Simulation summary

Crystal	Case	Method	Remark	ε(-2/-3) − E_VBM, 4H-SiC [eV]
near-interface La_Si in SiO2/4H-SiC (polar faces)	in 4H-SiC, 0.9 Å from C-face SiO2/4H-SiC(000-1) interface 2, site coordinated by 4 C	HISS	one site in one model; a metastable level in HSE06; includes a wider rearrangement of the stack; not converged with the cell's size; its depth differs with its charge	1.59